Calculated properties

crystal	system	expt.	theory	remark	(+/0) charge transition level above the VBM [eV]	(+/0) charge transition level below the CBM [eV]
alpha-gallium nitride	As-on-N substitution, total magnetic moment 1 μB for q = +1 and 0 μB for q = 0	GaN (P63mc): defect level above the valence band = 0.6 eV (for As, donor-like state, approximate value)	DFT-r2SCAN	this method missed its lab check	0.06	2.30